Within HSE, the Fe-Co-Ni compound Fe3CoNi8 (No. 65) ((001) biaxial strain, ε = +0.5%) is found to have a magnetic moment of 1.5 μB per atom.
Within GGA-PBEsol, Fe5Al3 (Im-3m) (+2% biaxial strain in the (001) plane, other dimensions held) is found to have an energy relative to the unstrained cell of 12.07 meV/atom and a mean in-plane stress, positive in tension of 8.289 GPa.
Within HSE, MoPt3 (R-3m) is found to have a theoretical band gap of 0.0 eV.
Cu2InSn (Pmc21) was studied in PET-OMat-S (machine-learned potential), where its volume equals 18 Å³ per atom.